formula  symmetry  system  method  remark  formation enthalpy [eV]
Ca2Rh4InSb3  P-4m2  neutral vacancy on the Sb sublattice (5-fold site), 30-atom simulation cell, with respect to the elemental phases  r²SCAN  -  3.72
Cs2ThBr5I  I4mm  neutral interstitial H atom, 36-atom simulation cell, with respect to the elemental phases  GGA-PBEsol  -  2.25
MgCd4Zn3S8  Pm  neutral vacancy on the S sublattice (site 3 of 8), 32-atom simulation cell, with respect to the elemental phases  r²SCAN  -  3.61
Ti5Co6Cu  C2/m  neutral Co vacancy (14-fold site), 24-atom cell, from the pure elements  HSE  doubtful: it includes the strain energy of another functional's geometry  0.58
BaInO3  Pm-3m  neutral vacancy on the Ba sublattice, 35-atom simulation cell, with respect to the elemental phases  r²SCAN  -  10.35
Mg5Sn2  C2/c  neutral Sn vacancy, 28-atom cell, Mg-rich  SCAN+rVV10  doubtful: it includes the strain energy of another functional's geometry  1.09
Cs2Sn2O3  R-3m  neutral Sn vacancy, 28-atom cell, from the pure elements  rVV10  doubtful: it includes the strain energy of another functional's geometry  4.33
Mg5Au6Ga  C2/m  neutral vacancy on the Mg sublattice (next to 8 Au and 6 Mg), 24-atom simulation cell, with respect to the elemental phases  PET-MAD-S 1.6 (machine-learned potential)  -  1.52
Ni6Zn2Ge  P-62m  neutral vacancy on the Ni sublattice (13-fold site), 27-atom simulation cell, with respect to the elemental phases  GGA-PBEsol  -  1.32
Ca2Ni4CuGe3  P-4m2  neutral antisite Ni on the Ge sublattice (4-fold site), 30-atom simulation cell, with respect to the elemental phases  DFT-LDA  doubtful: it includes the strain energy of another functional's geometry  1.72
Ta4Al5  I4/mmm  neutral vacancy on the Ta sublattice, 27-atom cell, Ta-rich growth conditions  r²SCAN  -  2.28
InGa3P2As2  P-4m2  neutral Ga-on-In antisite, 32-atom cell, from the pure elements  GGA-PBEsol  -  -0.37
HfNiP  Pnma  neutral vacancy on the P sublattice, 24-atom simulation cell, with respect to the elemental phases  GGA-PBEsol  -  3.57
PtSnTa2Se8  P3m1  neutral vacancy on the Ta sublattice (site 1 of 2), 36-atom simulation cell, with respect to the elemental phases  r²SCAN+D3(BJ)  -  3.38
In3Ga2Al3As8  Cm  neutral vacancy on the In sublattice (site 2 of 3), 48-atom simulation cell, with respect to the elemental phases  mBEEF  doubtful: it includes the strain energy of another functional's geometry  3.68
MnFePd3Ni3  P4mm  neutral antisite Ni on the Mn sublattice, 32-atom simulation cell, with respect to the elemental phases  r²SCAN  -  1.47
eta2-AlCu  -  neutral vacancy on the Al sublattice (next to 6 Al and 6 Cu), 30-atom cell, Al-rich growth conditions  PET-MAD-S 1.6 (machine-learned potential)  -  1.28
TiSbSe4  -  neutral vacancy on the Se sublattice (next to 2 Sb and 1 Ti) in a sheet, 36-atom simulation cell, with respect to the elemental phases  r²SCAN  -  0.36
Au6Ag5Ge  Immm  neutral antisite Ag on the Au sublattice (next to 6 Ag, 4 Au and 2 Ge), 36-atom simulation cell, with respect to the elemental phases  r²SCAN+SOC  doubtful: it includes the strain energy of another functional's geometry  0.02
HfRh2Ag  P4/mmm  neutral Ag vacancy, 32-atom cell, from the pure elements  r²SCAN  -  1.82
Pt5S4Se5Te  P3m1  neutral vacancy on the Pt sublattice (site 4 of 5), 45-atom simulation cell, with respect to the elemental phases  r²SCAN  doubtful: it includes the strain energy of another functional's geometry  3.41
Ag2SnSbTe4  P2/m  neutral vacancy on the Ag sublattice (site 1 of 2), 32-atom simulation cell, with respect to the elemental phases  PET-MAD-S 1.6 (machine-learned potential)  -  0.12
TaPt12Al3  P4/mmm  neutral antisite Ta on the Al sublattice (site 1 of 2), 32-atom simulation cell, with respect to the elemental phases  PET-OMat-S (machine-learned potential)  -  -0.19
Pt5S2Se3Te5  P3m1  neutral vacancy on the Te sublattice (site 1 of 5), 60-atom simulation cell, with respect to the elemental phases  rVV10  -  1.94
MoO3  Pnna  neutral vacancy on the O sublattice (next to 1 Mo), 32-atom cell, Mo-rich growth conditions  GGA-PBEsol  -  0.67
La3Rh2PtSn3  P31m  neutral antisite Sn on the Rh sublattice, 27-atom simulation cell, with respect to the elemental phases  HSE  doubtful: it includes the strain energy of another functional's geometry  0.90
Y2PtPd5  Pbam  neutral antisite Pt on the Y sublattice, 32-atom simulation cell, with respect to the elemental phases  GGA-PBEsol  -  3.72
BaRh6Ge4  P-6m2  neutral Ba-on-Rh antisite (5-fold site), 33-atom cell, from the pure elements  r²SCAN  -  4.55
KNaAl2Si2  P4mm  neutral vacancy on the Al sublattice, 48-atom simulation cell, with respect to the elemental phases  PET-OMat-S+D3(BJ) (machine-learned potential)  -  1.83
V6MnIn  Pm-3  neutral antisite In on the Mn sublattice, 32-atom simulation cell, with respect to the elemental phases  PET-OMat-S (machine-learned potential)  -  0.24
Mg3RhPd2Ga3  P-62m  neutral vacancy on the Mg sublattice, 27-atom simulation cell, with respect to the elemental phases  r²SCAN  -  1.75
CdZn6O7  Imm2  neutral vacancy on the O sublattice (site 4 of 4), 28-atom simulation cell, with respect to the elemental phases  MACE-MPA-0+D3(BJ) (machine-learned potential)  -  3.29